| Formula | Symmetry | Functional | Result |
|---|---|---|---|
| ZrNi5 | P6/mmm | DFT-r2SCAN | Bader volume averaged over Zr sites 13.6 Å3; Bader volume averaged over Ni sites 12.3 Å3 |
| CaLa2SiN | P4/mmm | DFT-r2SCAN | Bader volume averaged over Ca sites 14.5 Å3; Bader volume averaged over La sites 24.0 Å3; Bader volume averaged over Si sites 42.7 Å3; Bader volume averaged over N sites 15.6 Å3 |